DFT results

| compound | system | functional | remark | result |
|---|---|---|---|---|
| HCOOH on free-standing monolayer MoS₂ with 1/16 of the top-layer S atoms removed | undissociated, 0.72 molecules/nm² | r²SCAN+rVV10 | - | Bader charge on the adsorbate (net, positive for electron loss) -0.03 e; vacuum energy level shift on adsorption -0.18 eV |
| amorphous indium gallium zinc oxide with an atomic ratio of In:Ga:Zn = 2:1:3 | O atom (neighbours Zn at 1.96 Å (which has 4 O), In at 2.06 Å (5 O), In at 2.20 Å (6 O), In at 2.23 Å (4 O); 2.74 Å from the defect) at an O vacancy (charge +1; the missing O was bonded to 2 In and 2 Zn; nearest metals Zn at 2.0 Å, In at 2.0 Å, In at 2.4 Å, Zn at 2.8 Å and In at 3.4 Å) | LAK on r²SCAN geometries | not checked against measurements; a learned potential made the glass; it may ionize in a larger cell; this form is never the stable one in HSE06 | isotropic component of the ¹⁷O hyperfine tensor -54.9 MHz; principal value of A(¹⁷O) with the smallest magnitude -45.0 MHz; oxygen-17 principal hyperfine parameter A of intermediate magnitude -45.2 MHz; principal value of A(¹⁷O) with the largest magnitude -74.4 MHz |
| wurtzite GaN | In_Ga center, charge 0, atom: N with 3 Ga at 1.93 Å and 1 In at 2.11 Å, 2.1 Å from the defect | PBEsol ΔSCF on r²SCAN geometries | such values missed their lab check | binding-energy shift of the N 1s photoemission peak from its position in the defect-free material -0.16 eV |
| 4H-SiC | K_C center, Wyckoff 2b site, 4-fold coordinated by Si, mean neighbour distance 1.88 Å | DFT-r2SCAN | - | Bader charge of the K atom in charge state +5 0.70 e; Bader charge of the K atom in charge state +4 0.70 e; Bader charge of the K atom in charge state +2 0.70 e; Bader charge of the K atom in charge state +1 0.70 e; Bader charge of the K atom in charge state -1 0.70 e; Bader charge of the K atom in charge state -2 0.69 e |
| the aqueous cleavage of the Ga-Sb bond of Ga(OH)2(H2O)-SbH2 (a cluster model of GaSb) by HF | 3 further explicit waters, etchant at 1 mol/L, a path on which the metal first binds the new group | B3LYP-D4/C-PCM | this method missed its lab check; the metal has fewer neighbors than in many solids, so may react far more easily than its film; the metal may hold too few waters; ωB97M-V's barriers on metals are below measured ones | Gibbs energy change at 25 °C on going from the structure at the foot of the ωB97M-V barrier to the one at its top 119.2 kJ/mol |
| RuO4 adsorbed on bare W(110) | coverage 0.88 per nm², intact | r²SCAN+rVV10 | partly dissociated, with a bond stretched by over 18%; at best metastable, as a reacted form is lower in r2SCAN+rVV10 | Bader charge on the adsorbate (net, positive for electron loss) -2.69 e; work function change upon adsorption 0.10 eV |
| decomposition CH₂CH* → CH₂C* + H* over Si-terminated PtSi(011), indexed with b < a < c | - | optB88-vdW//rev-vdW-DF2 | the same calculation in rev-vdW-DF2 missed its lab check | activation energy from the adsorbed reactant 2.10 eV |
| Ga-site Sn in free-standing GaS single layer | - | r²SCAN+rVV10 | such values missed their lab check | transition level ε(0/+) measured from the VBM 1.75 eV; transition level ε(0/+) measured down from the CBM 1.06 eV; Fermi-level position of the +1/0 charge-state transition, with the vacuum level as zero -4.75 eV; transition level ε(-/0) measured from the VBM 2.38 eV; transition level ε(-/0) measured down from the CBM 0.42 eV; Fermi-level position of the 0/-1 charge-state transition, with the vacuum level as zero -4.11 eV |